Calculated properties

| Crystal | Symmetry | Case | Method | Direction-averaged surface stress (tensile positive) [N/m] |
|---|---|---|---|---|
| FeNi₃ (201̄) | C2/m | half a layer of Fe termination above Ni | r2SCAN | 1.9 |
| C₃NbTa₂ (001) | Immm | half a layer of NbC termination above TaC | r2SCAN | 2.2 |
| Ba4InIrO8 | Cmmm | (111) surface, ending in O over 2 Ba | r2SCAN | 0.4 |
| SrGaTeO5 | C2/c | (010) surface, ending in half a plane of Te over 3 O | r2SCAN | 2.3 |
| O₁₉Ru₄Sr₇ (100) | C2/m | 2 O termination above SrO | r2SCAN | 0.0 |
| orthorhombic perovskite NbO₃Sr (100) | - | O termination above SrNbO | r2SCAN | 0.9 |
| BHfRh₃ (110) | Pm3̄m | half a layer of Rh termination above HfRhB | r2SCAN | 1.4 |
| CaIn (001) | I4/mmm | half a layer of Ca termination above Ca | r2SCAN | 0.3 |
| N₂SrZr (101̄1) | R3̄m | half a layer of Sr termination above N | r2SCAN | 1.3 |
| ThCr2Si2-type SrCo2P2 | I4/mmm | (001) surface, ending in half a plane of Sr over P | r2SCAN | 1.2 |
| La3Ga | Pm-3m | (100) surface, ending in half a plane of La over LaGa | r2SCAN | 1.1 |
| As₂K₂Pd (110) | Cmcm | K termination above As | r2SCAN+rVV10 | 0.2 |
| LaSbSc (101) | I4/mmm | half a layer of Sc termination above La | r2SCAN+rVV10 | 1.3 |
| InSc₃ (110) | Pm3̄m | half a layer of ScIn termination above 2 Sc | r2SCAN | 1.5 |
| Cl₉Cs₃W₂ (0001) | P6₃/mmc | Cs termination above 3 Cl | r2SCAN+U+rVV10 | 0.1 |
| Cu₂STe₂Zr (100) | C2/m | Cu termination above TeS | r2SCAN | -0.4 |
| B₄Ir₅Sr₂ (001) | Fmmm | half a layer of Ir termination above Sr | r2SCAN | 1.3 |
| AsTeU (001) | I4/mmm | Te termination above U | r2SCAN | 1.3 |
| OSeZn₂ (101) | I4̄2d | half a layer of Zn termination above Se | r2SCAN | 2.0 |
| N₄Sc₄Ti (110) | I4/m | half a layer of Ti termination above ScN | r2SCAN | 0.3 |
| MnRuSi₂Y (001) | I4̄m2 | half a layer of Y termination above Si | r2SCAN | 0.2 |
| Au₅Rb (0001) | P6/mmm | half a layer of RbAu₂ termination above 3 Au | r2SCAN | 1.9 |
| AuNdSn (101̄0) | P6₃mc | AuSn termination above 2 Nd | r2SCAN | 0.7 |
| AlPt₆Y₂ (001) | C2/m | 3 Pt termination above Y | r2SCAN | 1.0 |
| LaPdSb₂ (100) | P4/nmm | LaPdSb₂ termination above LaPdSb₂ | r2SCAN+rVV10 | 0.6 |
| La2ZnRhO6 | P21/c | (11-3) surface, ending in O over 3 O | r2SCAN | 0.7 |
| AgCa₂Si₃ (111) | Fmmm | AgSi termination above 2 Ca | r2SCAN | 0.3 |
| BaPd4B | Pnma | (100) surface, ending in Ba over 2 Pd | r2SCAN | 1.1 |
| B2 CaPd (100) | - | half a layer of Pd termination above Ca | r2SCAN | -1.0 |
| As₂Se₃ (diarsenic triselenide) | P2₁/m | (201)-oriented surface, half a layer of As₁₆Se₁₈ termination above 3 Se | r2SCAN+rVV10 | 0.3 |
| BaIrSr₃ (100) | P2₁ | Sr termination above Ba | r2SCAN+rVV10 | 0.4 |
| EuCuO2 | R-3m | (10-11) surface, ending in half a plane of Eu over O | r2SCAN | -0.4 |